DFT results

## Bi4SeS2 (R-3m)
r2SCAN+D4 results
total magnetic moment per atom: 0.00 Bohr magnetons per atom